First-principles data

ZrNbSn (I4/mmm) / r2SCAN, from the optical spectrum / Drude plasma frequency: 3.84 eV
SiAsS (P-1) / AMSET without the carriers' screening of phonons (r2SCAN's bands fitted to HSE06's, with spin-orbit coupling) / p-type carrier mobility at 600 K computed with AMSET: 16 cm²/(V s) / AMSET power factor S²σ at optimal hole doping at 600 K: 9.9 μW/(cm K²) / AMSET-predicted Seebeck coefficient α at n_h = 10¹⁹ cm⁻³ and T = 600 K: 429 μV K⁻¹ / p-type zT_max at 600 K for an assumed κ_lat: 0.44 / μ_h (AMSET, 600 K, second-best axis): 18 cm²/(V s) / inverse hole lifetime due to polar phonons in the impurity-free crystal at 600 K: 71.1 per ps
LaMoO3 (Pnma) / Boltzmann equation in r2SCAN+U / fraction of the lattice thermal conductivity from wave-like tunneling at 300 K in r2SCAN with a Hubbard U correction: 7.17 % / r2SCAN+U average phonon linewidth-to-frequency ratio at 300 K: 2.2 %
NbO2I (Pnma), temperature: 300 / Boltzmann equation in the hybrid HSE06+D3 / direction-averaged lattice thermal conductivity κ_lat at 300 K from the HSE06 phonon BTE: 8.53 W m-1 K-1 / lattice thermal conductivity along the least conductive direction at 300 K (BTE, HSE06): 1.21 W m-1 K-1 / ratio of maximum to minimum directional lattice thermal conductivity at 300 K from the Boltzmann transport equation with HSE06: 10.28 / phonon ⟨Γ/ω⟩ at 300 K (HSE06, BTE): 1.53 % / wave-like tunneling fraction of κ_L at 300 K from the Boltzmann transport equation with HSE06: 1.85 %